Simulation summary

When a free-standing (101) slab of polar orthorhombic (Pca21) Hf0.5Zr0.5O2 with 8 cation layers (c-axis polarization, alternating hafnium and zirconium planes, NH3 uptake of 3 per 37 Å² per side) is calculated with r2SCAN+rVV10 (remark: not checked against measurements; it may have no barrier to the lower form; only metastable), the avg. Bader charge of O (CN = 3, +P surface) is -1.31 e, the ⟨d(M–OH)⟩ for μ_2-OH on the P+ face is 2.19 Å and the mean net charge from Bader analysis of OH with 2 cation neighbours on the polarisation's positive face is -0.73 e.